Simulation summary

[GGA-PBEsol] Y3LuCo4 in Cm, at 2.5 GPa: wavenumber of the lowest-lying optical phonon at the Brillouin zone centre (negative if imaginary) = 90.05 1/cm